First-principles data

Calculations on a C atom (in C8H21HfN2; bonded to 3 H and C; one of 4 alike) of the adsorbed product of the step O-Hf(NEt2)3* → O-HfH(NEt2)2* + EtN=CHMe (earlier: Hf(NEt2)4 binds at O-H and loses NEt2 as HNEt2) on low-cristobalite SiO2 (101) facet terminated by single silanols at 4.9/nm² (coverage 0.61 per nm²) with PBEsol ΔSCF on r2SCAN+rVV10 geometries (remark: not checked against measurements; the product may have lower forms) yield a core-level C 1s binding-energy shift (relative to C bonded to 3 H and C in gaseous Hf(NEt2)4) of 0.07 eV.